Sb2OS2 (space group Cmc21), (110) surface, 11.1 Å film
functional: vdW-DF-cx
ionization potential: 5.50 eV